compound; system; method; remark; molecular adsorption energy, E(surface + molecule) − E(surface) − E(molecule) [eV]
SiOCH model surface of methylated a-SiO2 (2.8 Si-CH3/nm², 1.4 OH/nm²); "MoCl5 adsorbed on a full inhibitor layer of (dimethylamino)trimethylsilane (bound by SiMe3(NMe2) + H* → SiC3H9* + C2H7N; 0.7 per nm²), supercell area of 1.45 nm²"; rev-vdW-DF2//r2SCAN+rVV10; "not checked against measurements; one patch of a glass that a learned potential made; the slab may have a lower form"; -0.48